DFT results

Nb2Co3Sn, (10-10) film, about 9 Å thick (on the ordered crystal's own axes), with Pt for the outermost Co
functional: r²SCAN
workfunction: 4.65 eV

GaBAs2 (P3m1, trigonal), Cd_Ga defect, 1 in every 9 substituted
functional: WC
remark: doubtful: it includes the strain energy of another functional's geometry
substitution energy: 0.98 eV

Ga2Pd2Ba3 (Immm, orthorhombic)
functional: PET-OMAD-S (machine-learned potential)
remark: without LO-TO splitting
ω_max(Γ): 194 cm^-1

Rh4Fe (I4/mmm, tetragonal), Co_Fe defect, 1 in every 5 substituted
functional: PET-OMat-S (machine-learned potential)
remark: not the ground state
substitution energy: 0.13 eV